Within PBEsol, PtHfGe [Pnma, no. 62] is found to have a bulk modulus B0 of 194 GPa.